ZrSn2S3Se3, two-dimensional structure by HSEsol => computed VBM–CBM gap 1.16 eV
cubic BaTiO3 (Pm-3m), +2% uniaxial strain along [111] by r2SCANh => computed VBM–CBM gap 2.74 eV; vs experiment: unstrained BaTiO3 (Pm-3m): band gap 3.41 eV (thermal gap from high-temperature equilibrium conductivity (above 600 C), conductivity minimum vs PO2)